DFT results

DFT (r2SCAN) run on low-density non-crystalline InGaZnO₄ (mass density 4.75 g/cm³), O atom (bonded to 2 In and 1 Zn; 3.11 Å from the defect) at an O vacancy (charge 0; the missing O was bonded to 2 In and 1 Ga; nearest metals In at 1.7 Å, Ga at 1.7 Å, In at 1.8 Å, Zn at 3.4 Å and In at 3.8 Å) (remark: not checked against measurements; a learned potential made the glass; with the core hole its sign may differ) finished: initial-state O 1s core-level shift (CLS) from the mean O binding energy in the defect-free film = -0.26 eV, initial-state O 1s core-level binding energy shift relative to the same atom in the defect-free structure = 0.03 eV